GGA-PBEsol run on Ti4NO (P2/m), on the lattice of Ti4CO finished: softest optical mode frequency at q = 0 (negative if unstable) = 164.5 cm-1
r²SCAN run on arsenopyrite-type iridium pernitride, -0.75% axial strain in the [100] direction finished: softest optical mode frequency at q = 0 (negative if unstable) = 177.4 cm-1
r²SCAN run on GeLiNaSe4Zn (Pc) finished: softest optical mode frequency at q = 0 (negative if unstable) = 39.35 cm-1, average ε∞ = 5.079, direction-averaged n(0) = 2.254
GGA-PBEsol run on Ba4BrClP2 (P2/m) finished: softest optical mode frequency at q = 0 (negative if unstable) = 51.68 cm-1
r²SCAN run on As3Ga3In2P2 (Imm2), (001) biaxial strain, ε = +2% finished: softest optical mode frequency at q = 0 (negative if unstable) = 52.61 cm-1
r²SCAN run on Al5P3O3 (Pmm2) finished: softest optical mode frequency at q = 0 (negative if unstable) = 93.49 cm-1
r²SCAN run on omega-Nb (P6/mmm), +3% uniaxial strain along [1-100], other dimensions held finished: softest optical mode frequency at q = 0 (negative if unstable) = -155.9 cm-1
PET-MAD-S 1.6+D3(BJ) (machine-learned potential) run on F6GaRh (R-3) finished: softest optical mode frequency at q = 0 (negative if unstable) = 176.2 cm-1
GGA-PBEsol run on Ga3BN2P2 (P-4m2) finished: softest optical mode frequency at q = 0 (negative if unstable) = 114.6 cm-1
r²SCAN run on Al2BeN4Si (I-42m) finished: softest optical mode frequency at q = 0 (negative if unstable) = 386.6 cm-1, mean κ_lat (T = 300 K) = 106.1 W/mK, lattice thermal conductivity κ⊥ (normal to c) at 300 K = 101.2 W/mK, lattice thermal conductivity (κxx + κyy + κzz)/3 at 300 K with one isotope per element = 107.3 W/mK
r²SCAN run on O4PdTe (C2/c) finished: softest optical mode frequency at q = 0 (negative if unstable) = 105.6 cm-1
SevenNet-l3i5 (machine-learned potential) run on GaSiV4 (P4/mmm) finished: softest optical mode frequency at q = 0 (negative if unstable) = 102.4 cm-1
PET-OMat-S (machine-learned potential) run on Mg3Sc4Ta (P4/mmm) finished: softest optical mode frequency at q = 0 (negative if unstable) = 55.95 cm-1
BEEF-vdW run on TiTaW2 (F-43m) finished: softest optical mode frequency at q = 0 (negative if unstable) = 142.8 cm-1
GGA-PBEsol run on CdK2Te4Th (P2/m) finished: softest optical mode frequency at q = 0 (negative if unstable) = 17.04 cm-1
r²SCAN run on Co4IrMn (F-43m) finished: softest optical mode frequency at q = 0 (negative if unstable) = 115.2 cm-1
rev-vdW-DF2 run on SrTl2O2 (R-3m) finished: softest optical mode frequency at q = 0 (negative if unstable) = 34.14 cm-1, mean κ_lat (T = 300 K) = 2.533 W/mK, lattice thermal conductivity κ⊥ (normal to c) at 300 K = 3.455 W/mK, lattice thermal conductivity (κxx + κyy + κzz)/3 at 300 K with one isotope per element = 2.540 W/mK
HSE run on ordered Nb0.5Ta0.5Mo2 (Cmmm) finished: softest optical mode frequency at q = 0 (negative if unstable) = 166.7 cm-1
PET-MAD-S 1.6+D3(BJ) (machine-learned potential) run on ordered InSe0.75S0.25 (R3m) finished: softest optical mode frequency at q = 0 (negative if unstable) = 19.58 cm-1
r2SCAN+D3(BJ) run on tin tetraiodide (SnI4) (P-43m) finished: softest optical mode frequency at q = 0 (negative if unstable) = 39.92 cm-1
GGA-PBEsol run on NbCoNiAl (F-43m), +2% uniaxial strain along [111] finished: softest optical mode frequency at q = 0 (negative if unstable) = 100.5 cm-1
HSE run on AlAs3Ga3P (R3m), (11-20) biaxial strain, ε = +1.2% finished: softest optical mode frequency at q = 0 (negative if unstable) = 54.46 cm-1
PET-OMat-S (machine-learned potential) run on Al3Bi3Cd3S2Se (Cm), in the Cd3Ga3Bi3SeS2 lattice finished: softest optical mode frequency at q = 0 (negative if unstable) = 36.55 cm-1
GGA-PBEsol run on Co5MnPt2 (I4/mmm) finished: softest optical mode frequency at q = 0 (negative if unstable) = 75.56 cm-1